Simulation summary

r2SCAN+rVV10 predicts that recoil-free γ-ray resonance absorption by antimony-121 in Rb$_{3}$Au$_{2}$TlSb$_{2}$ in Pm, monoclinic has a mean isomer shift against InSb of 0.38 mm/s.
DFT-r2SCAN gives NiIrGa$_{2}$ in P4/mmm, tetragonal an electrons per atom (filled shells, Ni 3d) of 8.9, a band centre from the Fermi level (filled shells, Ni 3d) of -2.25 eV, an electrons per atom (filled shells, Ir 5d) of 8.1, a band centre from the Fermi level (filled shells, Ir 5d) of -3.48 eV, an electrons per atom (filled shells, Ga 4s) of 1.0 and a band centre from the Fermi level (filled shells, Ga 4s) of -8.32 eV.
DFT-r2SCAN predicts that YMg$_{2}$Pt$_{2}$ in Cmc2$_{1}$, orthorhombic has a calculated band gap with spin-orbit coupling of 0.00 eV.
DFT-r2SCAN gives LaB2C in R-3m a wavelength (dip in reflectance) of 420 nm and a reflectance (dip in reflectance) of 34 %.
DFT-r2SCAN gives KBaAsO$_{4}$ in Pnma, orthorhombic a shear modulus of 20.7 GPa, a Young's modulus of 55.0 GPa, a Poisson ratio of 0.33, a density of 4.43 g/cm³, a hydrostatic bulk modulus of 53.0 GPa and a universal anisotropy index of 1.7.
DFT-r2SCAN gives Sr3Rh2Ge7 in Cmmm an interband ε2 (3 eV) of 11 and an interband ε2 (5 eV) of 6.6.
DFT-r2SCAN gives CrRu$_{5}$Ga$_{4}$ in P4/mmm, tetragonal a plasma frequency of 4.90 eV, a rms Fermi velocity of 4.32 ×10⁵ m/s, a resistivity times mean free path of 11.1 ×10⁻¹⁶ Ω m², a lowest plasma frequency of 1.80 eV, a highest plasma frequency of 5.86 eV and a resistivity times mean free path along best axis of 7.91 ×10⁻¹⁶ Ω m².
r2SCAN+rVV10 shifted to the HSE06 gap predicts that Rb$_{2}$PbBr$_{4}$ in Pbam, orthorhombic has a refractive index at 589 nm (along a) of 1.88, a refractive index at 589 nm (along b) of 1.91 and a refractive index at 589 nm (along c) of 1.93.